First-principles data

ferroelectric orthorhombic HfO2, neutral O-site vacancy, lattice site 4a (0.23 0.96 0.75), μ_O at the O-rich limit / DFT (r2SCAN) / unrelaxed formation energy: 6.69 eV / change of net moment: 0.0 μB
4H-SiC, Mn at an interstitial site / r2SCAN with HSE06 band edges (remark: further charges may be stable) / unpaired electrons (charge +2): 1 / unpaired electrons (charge +1): 0.00 / unpaired electrons (charge 0): 3 / unpaired electrons (charge -1): 2
tetragonal Pd5AgP(100) (P4/mmm), outermost layer Pd3P, subsurface Pd2Ag / DFT (r2SCAN) / work function: 4.93 eV
MgW0.65Mo0.35O4 (P2/c), disordered solid solution / hybrid DFT (HSE06) / calculated band gap with spin-orbit coupling: 4.28 eV / calculated least direct gap: 4.32 eV / calculated gap bowing: 1.18 eV